| compound | system | method | remark | result |
|---|---|---|---|---|
| hydroxylated α-cristobalite SiO2(101) with 4.9 single silanols per nm² | etch step (*CH2)(*O)2SiF + H(g) → (*O)2SiF• + *CH3 (H• breaking the Si-C back bond, from the C side; CH2 in place of one of the site's O neighbours), 1.63 nm² cell | RPBE//r2SCAN+rVV10 | r2SCAN+rVV10 missed its lab check on barriers; semilocal DFT tends to lower or remove radicals' barriers; the product probably lies well above its usual form | barrier height for the reverse reaction 0.96 eV |
| dimerized Si(100)-(2×1) with one terminal Si-H bond per dimer atom | etch step (*Si)2(*SiH)Si(OH) + H2O(g) + NH3(g) → (*Si)(*SiH)Si(OH)2 + *SiH + NH3(g) (H2O breaking the Si-Si back bond, with NH3 as the proton's relay), 1.18 nm² cell | HSE06-D3(BJ)//r2SCAN+rVV10 | r2SCAN+rVV10 missed its lab check on barriers; a higher saddle may lie on the way; the saddle covers only a later part of the step; the saddle covers only part of the step | reverse activation energy relative to the adsorbed products 1.34 eV |